Simulation summary

GGA-PBEsol predicts that Cs4H4SeS3 (space group Cm, No. 8) has a mean electron mass of 0.38 m_e. GGA-PBEsol predicts that Ca2KCsP2 (space group P4mm, No. 99) has a mean electron mass of 0.29 m_e.